According to r2SCAN, CrFe (P4/nmm) has an unscreened plasma energy of the conduction electrons of 3.71 eV, a minimum principal-axis bare plasma energy ħω_p,min of 2.93 eV, a lowest-energy plasmon of 16.21 eV, a fraction of incident sunlight absorbed by an opaque specimen of 41 %, a luminous transmittance T$_{lum}$ for a 10 nm thin film of 16 % and a hyperbolic window width of 0.00 eV.

According to r2SCAN, YAl$_3$Ge$_3$ (R-3) has an unscreened plasma energy of the conduction electrons of 1.69 eV, a minimum principal-axis bare plasma energy ħω_p,min of 1.48 eV, a lowest-energy plasmon of 15.26 eV, a fraction of incident sunlight absorbed by an opaque specimen of 54 %, a luminous transmittance T$_{lum}$ for a 10 nm thin film of 25 % and a hyperbolic window width of 0.00 eV.

At the r2SCAN level, SrCaMgAl (F-43m) shows an unscreened plasma energy of the conduction electrons of 4.26 eV, a lowest-energy plasmon of 10.59 eV, a plasmonic figure of merit −ε′/ε″ at 633 nm of 0.18, a fraction of incident sunlight absorbed by an opaque specimen of 38 %, a luminous transmittance T$_{lum}$ for a 10 nm thin film of 25 % and an average interband ε₂ between 800 and 2500 nm of 24.

At the r2SCAN level, Ba$_2$AuGa (P2$_1$/m) shows an unscreened plasma energy of the conduction electrons of 1.86 eV, a minimum principal-axis bare plasma energy ħω_p,min of 1.15 eV, a lowest-energy plasmon of 8.27 eV, a plasmonic figure of merit −ε′/ε″ at 633 nm of 0.15, a fraction of incident sunlight absorbed by an opaque specimen of 48 % and a luminous transmittance T$_{lum}$ for a 10 nm thin film of 38 %.

At the r2SCAN level, Zr$_3$InS (Cmcm) shows an unscreened plasma energy of the conduction electrons of 3.10 eV, a minimum principal-axis bare plasma energy ħω_p,min of 2.37 eV, a lowest-energy plasmon of 16.01 eV, a fraction of incident sunlight absorbed by an opaque specimen of 46 %, a luminous transmittance T$_{lum}$ for a 10 nm thin film of 26 % and a hyperbolic window width of 0.00 eV.

According to r2SCAN, A15 V$_3$Ir has an unscreened plasma energy of the conduction electrons of 3.97 eV, a lowest-energy plasmon of 10.73 eV, a plasmonic figure of merit −ε′/ε″ at 633 nm of 0.11, a fraction of incident sunlight absorbed by an opaque specimen of 34 %, a luminous transmittance T$_{lum}$ for a 10 nm thin film of 11 % and an average interband ε₂ between 800 and 2500 nm of 61.

According to r2SCAN, Rh$_2$IrPd (R-3m) has an unscreened plasma energy of the conduction electrons of 7.75 eV, a minimum principal-axis bare plasma energy ħω_p,min of 7.00 eV, a lowest-energy plasmon of 8.65 eV, a plasmonic figure of merit −ε′/ε″ at 633 nm of 1.0, a fraction of incident sunlight absorbed by an opaque specimen of 18 % and a luminous transmittance T$_{lum}$ for a 10 nm thin film of 12 %.

According to r²SCAN+rVV10, Dy$_6$FeTe$_2$ (P-62m) has an unscreened plasma energy of the conduction electrons of 1.64 eV, a minimum principal-axis bare plasma energy ħω_p,min of 1.24 eV, a lowest-energy plasmon of 14.72 eV, a fraction of incident sunlight absorbed by an opaque specimen of 48 %, a luminous transmittance T$_{lum}$ for a 10 nm thin film of 30 % and a hyperbolic window width of 0.00 eV.

According to r2SCAN, Ba$_3$Pd$_2$Sn$_4$ (C2/m) has an unscreened plasma energy of the conduction electrons of 2.93 eV, a minimum principal-axis bare plasma energy ħω_p,min of 0.99 eV, a lowest-energy plasmon of 10.49 eV, a fraction of incident sunlight absorbed by an opaque specimen of 53 %, a luminous transmittance T$_{lum}$ for a 10 nm thin film of 44 % and a hyperbolic window width of 0.14 eV.

According to r2SCAN, La$_2$Ir$_3$AuSb$_4$ (P-4m2) has an unscreened plasma energy of the conduction electrons of 3.85 eV, a minimum principal-axis bare plasma energy ħω_p,min of 2.59 eV, a lowest-energy plasmon of 15.39 eV, a fraction of incident sunlight absorbed by an opaque specimen of 49 %, a luminous transmittance T$_{lum}$ for a 10 nm thin film of 33 % and a hyperbolic window width of 0.00 eV.

At the r2SCAN level, ScMgPt2Al2 (P-3m1) shows an unscreened plasma energy of the conduction electrons of 5.90 eV, a minimum principal-axis bare plasma energy ħω_p,min of 5.80 eV, a lowest-energy plasmon of 15.07 eV, a plasmonic figure of merit −ε′/ε″ at 633 nm of 0.38, a fraction of incident sunlight absorbed by an opaque specimen of 36 % and a luminous transmittance T$_{lum}$ for a 10 nm thin film of 34 %.

According to r2SCAN, W$_3$Ni$_3$C (Fd-3m) has an unscreened plasma energy of the conduction electrons of 1.99 eV, a plasmonic figure of merit −ε′/ε″ at 633 nm of 0.24, a fraction of incident sunlight absorbed by an opaque specimen of 36 %, a luminous transmittance T$_{lum}$ for a 10 nm thin film of 16 % and an average interband ε₂ between 800 and 2500 nm of 57.

At the r2SCAN level, YNiZn (Pmma) shows an unscreened plasma energy of the conduction electrons of 3.54 eV, a minimum principal-axis bare plasma energy ħω_p,min of 2.75 eV, a lowest-energy plasmon of 13.79 eV, a plasmonic figure of merit −ε′/ε″ at 633 nm of 0.34, a fraction of incident sunlight absorbed by an opaque specimen of 36 % and a luminous transmittance T$_{lum}$ for a 10 nm thin film of 27 %.

According to r2SCAN, WGaAl$_4$ (P6$_3$22) has an unscreened plasma energy of the conduction electrons of 3.96 eV, a minimum principal-axis bare plasma energy ħω_p,min of 3.53 eV, a lowest-energy plasmon of 17.91 eV, a fraction of incident sunlight absorbed by an opaque specimen of 45 %, a luminous transmittance T$_{lum}$ for a 10 nm thin film of 12 % and a hyperbolic window width of 0.00 eV.

According to r2SCAN, Ir$_5$Zn$_2$GeB$_2$ (P4/mbm) has an unscreened plasma energy of the conduction electrons of 3.69 eV, a minimum principal-axis bare plasma energy ħω_p,min of 3.01 eV, a lowest-energy plasmon of 23.56 eV, a fraction of incident sunlight absorbed by an opaque specimen of 49 %, a luminous transmittance T$_{lum}$ for a 10 nm thin film of 24 % and a hyperbolic window width of 0.00 eV.

At the r2SCAN level, Y$_2$InAlC (P4/mmm) shows an unscreened plasma energy of the conduction electrons of 2.89 eV, a minimum principal-axis bare plasma energy ħω_p,min of 2.84 eV, a lowest-energy plasmon of 14.06 eV, a plasmonic figure of merit −ε′/ε″ at 633 nm of 0.02, a fraction of incident sunlight absorbed by an opaque specimen of 45 % and a luminous transmittance T$_{lum}$ for a 10 nm thin film of 23 %.